We ran PET-MAD (a learned potential, unrelaxed) on S substituting for Si in plane 2 (site 1, 4 Si neighbors) at the a-Ti₀.₅₀Si₀.₅₀/Si interface, sample 14 and found that its energy of segregation from the bulk is -1.20 eV.
We ran HSE06 on P hopping along Si⁰-Si³⁺-O at a Si(110)/SiO2 interface, model C (entry 40: Si-Si 2.34 Å, Si-O-Si 140°) and found that its formation energy referenced to the atom in crystalline Si is 2.51 eV, its final-state energy relative to the initial state of the hop is 0.967 eV and its migration energy barrier is 1.60 eV.
When the Ge(Si3+ site)-CH₂(O site)-Si4+ migration pathway of O in amorphous SiO₂ with a single V_O (across #38, Si-O-Si = 148 deg) is calculated with PET-MAD (a learned potential), the final-state energy relative to the initial state of the hop is -0.363 eV and the migration energy barrier is 1.40 eV.
When the C jump along Si¹⁺→O→Si⁴⁺ at the SiO₂/Si(110) interface (structure A, crossing no. 28, θ(Si–O–Si) = 150°) is calculated with r2SCAN (VASP, on a learned potential's structure), the formation energy referenced to the atom in crystalline Si is 3.20 eV and the final-state energy relative to the initial state of the hop is 0.0767 eV.
We ran PET-MAD (a learned potential) on a Σ3(111) CSL boundary in Cu hosting oxygen in interstitial void no. 2 and found that its segregation energy per defect is -0.0483 eV, its boundary energy γ is -0.114 J/m² and its excess volume is 1.02 Å.
We ran PET-MAD (a learned potential) on O adsorbed on monolayer Pd on Pt(111) under +2% strain and found that its E_ad of O at 1/4 ML coverage is -2.41 eV, its oxygen adsorption energy for the coverage step from 1/4 to 1/2 ML is -1.79 eV, its differential O adsorption energy from 1/2 to 1 ML is -0.542 eV and its surface-normal vibrational wavenumber of O at 1/4 ML is 453 cm-1.
We ran HSE06 + SOC on Sb substituting for Si in plane 4 (site 1, 4 Si neighbors) at the a-Ti₀.₅₀Si₀.₅₀/Si interface, sample 14 and found that its energy of segregation from the bulk is -0.422 eV and its ΔΦ_Bn is -0.512 eV.
When P in a void of the film (site 2, with 3 Zr and 3 Si as neighbours) at a contact of amorphous Zr0.50Si0.50 on Si, sample 2 is calculated with a tunnelling model on HSE06 (VASP, unrelaxed), the log10(contact resistivity in ohm-cm²) is -8.86.
When substitutional B on Si site 1 (1 Ge and 3 Si neighbors) in layer 2 of the a-Ti₀.₅₀(Si,Ge)0.50/Si₀.₅Ge₀.₅ interface (sample 13) is calculated with r2SCAN (our DFT code, unrelaxed), the energy of segregation from the bulk is -0.131 eV and the ΔΦ_Bn is 0.253 eV.
We ran a tunnelling model on HSE06 + SOC on phosphorus replacing silicon at site 3 (surrounded by 2 Ni and 2 Si) in atomic plane 1 of sample 2 of an amorphous Ni₀.₅₀Si₀.₅₀ contact on silicon and found that its log10(contact resistivity in ohm-cm²) is -8.96.
When Si hopping along S(for O)-Pb(for Si⁴⁺)-O at a rough Si(001)/SiO2 interface (around 13: Si-O-Si 132° and 121°) is calculated with PET-MAD (a learned potential), the formation energy referenced to the atom in crystalline Si is 2.06 eV and the final-state energy relative to the initial state of the hop is -1.51 eV.
When Be diffusing along the O-Si(IV)-O linkage in vitreous SiO₂ (model A, around site 80, Si-O-Si bridging angles 138° and 171°) is calculated with HSE06, the formation energy referenced to the atom in crystalline Si is -0.111 eV and the final-state energy relative to the initial state of the hop is -0.168 eV.
We ran r²SCAN on the Σ = 11 (332) boundary in molybdenum and found that its boundary energy γ is 1.94 J/m², its excess volume is 0.236 Å and its RA is 0.8556 fΩ m².
When oxygen on a monolayer of Be on Co on Be(0001) at +9% strain is calculated with PET-MAD (a learned potential), the E_ad of O at 1/4 ML coverage is -5.76 eV, the oxygen adsorption energy for the coverage step from 1/4 to 1/2 ML is -5.80 eV, the differential O adsorption energy from 1/2 to 1 ML is -5.57 eV and the surface-normal vibrational wavenumber of O at 1/4 ML is 456 cm-1.
When the oxidative addition of the H₃Si–SiH₃ bond to B(OH) is calculated with OrbMol (a learned potential, on PBE0 structures), the ΔE‡ for insertion is 73.54 kJ/mol, the ΔE_r is -169.91 kJ/mol and the singlet-triplet energy difference of the attacking reactant is 276.15 kJ/mol.
When the oxidative addition of the H₃C–SiH₃ bond to Al(NH₂) is calculated with MP2 (Psi4), the ΔE‡ for insertion is 150.81 kJ/mol, the ΔE_r is -97.65 kJ/mol and the singlet-triplet energy difference of the attacking reactant is 227.74 kJ/mol.
We ran a tunnelling model on r2SCAN (VASP, relaxed, spin orbit: False) on Sb for Si in plane 4 (site 2, with 1 Ge and 3 Si as neighbours) at a contact of amorphous Ti0.50(Si,Ge)0.50 on Si0.5Ge0.5, sample 9 and found that its log10(contact resistivity in ohm-cm²) is -9.52.
When Se for Si in the film (site 6, with 7 Ti and 2 Si as neighbours) at a contact of amorphous Ti0.50Si0.50 on Si, wide sample 3 is calculated with r²SCAN, the V_doped − V_undoped is 7.21 Å3, the energy left over after taking out the dopant atom is 0.00076 eV and the unrecovered volume change after removing the dopant (magnitude) is 0.16 Å3.
When Ga_Si in the film at the a-Ti₀.₅₀Si₀.₅₀/Si interface (sample 6, site 1, neighbors: 2 Ti, 4 Si) is calculated with PET-MAD (a learned potential, unrelaxed), the energy of segregation from the bulk is -0.171 eV.
When substitutional Ga on Si site 1 (2 Ge and 2 Si neighbors) in layer 3 of the a-Ti₀.₅₀(Si,Ge)0.50/Si₀.₅Ge₀.₅ interface (sample 1) is calculated with r2SCAN (our DFT code, unrelaxed), the energy of segregation from the bulk is -0.241 eV and the ΔΦ_Bn is 0.615 eV.
We ran CCSD(T) (PySCF, jul-cc-pV(D+d)Z) on the oxidative addition of the H₃Si–SiH₃ bond to Al(SH) and found that its ΔE‡ for insertion is 132.19 kJ/mol, its ΔE_r is -78.99 kJ/mol and its singlet-triplet energy difference of the attacking reactant is 226.71 kJ/mol.
When O on Ru(0001) exposed to 1 L O₂ at 350 K is calculated with BEEF-vdW (VASP), the differential adsorption energy of atomic oxygen at the coverage reached is -2.68 eV and the mean adsorption energy of oxygen is -2.69 eV.
When a Σ3(112) grain boundary in Mo with S for its tight atom, in a 2-fold cell is calculated with PET-MAD (a learned potential), the segregation energy per defect is -0.778 eV, the boundary energy γ is 0.0737 J/m² and the excess volume is 0.511 Å.
When the arsenic impurity occupying germanium site 3 in plane 5, surrounded by 3 Ge and 1 Si, at an amorphous Ti₀.₅₀(Si,Ge)0.50 contact on Si₀.₅Ge₀.₅ (sample 9) is calculated with r2SCAN (VASP, relaxed), the energy of segregation from the bulk is -0.229 eV, the ΔΦ_Bn is -0.758 eV and the V_doped − V_undoped is 4.88 Å3.
When Sn_Si in the film at the a-Ti₀.₆₂Si₀.₃₈/Si interface (sample 1, site 7, neighbors: 7 Ti, 2 Si) is calculated with PET-MAD (a learned potential, unrelaxed), the energy of segregation from the bulk is 0.796 eV.
We ran PET-MAD (a learned potential) on the tin jump along Si(IV)-O-Si(IV) in amorphous SiO₂ with a single O vacancy (across bridge 27, Si-O-Si bond angle of 132°) and found that its formation energy referenced to the atom in crystalline Si is 1.43 eV and its final-state energy relative to the initial state of the hop is -0.345 eV.
When the C-doped Ru (101̄1) grain boundary (dopant at interstitial position 1, cell enlarged 2-fold) is calculated with PET-MAD (a learned potential, grain ang: 18, relaxed ang: 12), the segregation energy per defect is -0.451 eV, the boundary energy γ is 0.128 J/m² and the excess volume is 0.241 Å.
We ran r2SCAN (our DFT code, unrelaxed, spin orbit: False) on the indium impurity occupying germanium site 4 in plane 3, surrounded by 2 Ge and 2 Si, at an amorphous Ti₀.₅₀(Si,Ge)0.50 contact on Si₀.₅Ge₀.₅ (sample 9) and found that its energy of segregation from the bulk is -0.658 eV and its ΔΦ_Bn is 0.575 eV.
When O/Ir(1 ML)/Pd/Cu(111) (ε = +4.2%) is calculated with the mean of r2SCAN and BEEF-vdW, the E_ad of O at 1/4 ML coverage is -2.02 eV, the oxygen adsorption energy for the coverage step from 1/4 to 1/2 ML is -1.30 eV, the differential O adsorption energy from 1/2 to 1 ML is 0.229 eV, the adsorption-induced work-function shift ΔΦ at θ = 1/4 ML is 0.27 eV, the surface-normal vibrational wavenumber of O at 1/4 ML is 551 cm-1 and the surface–subsurface layer swap energy with adsorbed O is 0.28 eV atom⁻¹.
When an oxygen adlayer on a Pd(111) slab strained by -2% is calculated with BEEF-vdW (VASP, free layers: 2, k points: 12, layers: 4), the E_ad of O at 1/4 ML coverage is -1.10 eV and the adsorption-induced work-function shift ΔΦ at θ = 1/4 ML is 0.60 eV.
When chemisorbed oxygen on Cd(0001) is calculated with PET-MAD (a learned potential), the E_ad of O at 1/4 ML coverage is -2.07 eV, the oxygen adsorption energy for the coverage step from 1/4 to 1/2 ML is -2.03 eV, the differential O adsorption energy from 1/2 to 1 ML is 0.358 eV and the surface-normal vibrational wavenumber of O at 1/4 ML is 305 cm-1.
When O migration at the model B Si(001)–SiO₂ boundary (pathway Si3+–Si3+–O, entry 50, r(Si–Si) = 2.26 Å, θ(Si–O–Si) = 151°) is calculated with PET-MAD (a learned potential), the final-state energy relative to the initial state of the hop is 6.18 eV and the migration energy barrier is 6.73 eV.